MGGAC gives Ti3Si5C8 (No. 156) (fixed Zr3Si5C8 cell) a hole effective mass (harmonic mean over directions) of 0.658 mₑ.